DFT results

crystal	case	theory	result
transition state of the first step of aqueous silicon–nitrogen bond cleavage by H₃PO₄ in the silicon nitride model compound Si(OH)₃–NHSiH₃	2 further explicit waters, etchant at 1 mol/L, associative path; at this point: Si-O forms	B3LYP-D4/C-PCM	Si–N distance to the leaving group 1.850 Å; imaginary frequency (absolute value) 38 cm^-1; bond-forming Si–O distance 2.701 Å; angle between the incoming and leaving groups at the reaction center 172 degrees
second intermediate in the aqueous cleavage of the Si-N bond of Si(NH2)F2-NHSiH3 (a cluster model of silicon nitride) by F⁻ with NH4⁺	3 further explicit waters, etchant at 1 mol/L, its parts already together, associative path; at this point: adduct	B3LYP-D4/C-PCM	Si–N distance to the leaving group 1.707 Å
second transition state in the aqueous cleavage of the Si-N bond of SiF2-NH in the ring SiF2NH(SiH2NH) (a cluster model of silicon nitride) by H3PO4	3 further explicit waters, etchant at 1 mol/L, associative path; at this point: 2 H transfers	B3LYP-D4/C-PCM	Si–N distance to the leaving group 1.806 Å; imaginary frequency (absolute value) 871 cm^-1
the second intermediate in the aqueous cleavage of the Si-N bond of Si(NHSiH3)F2-NHSiH3 (a cluster model of silicon nitride) by F⁻ with NH4⁺	3 further explicit waters, etchant at 1 mol/L, its parts already together, associative path; at this point: adduct	B3LYP-D4/C-PCM	Si–N distance to the leaving group 1.951 Å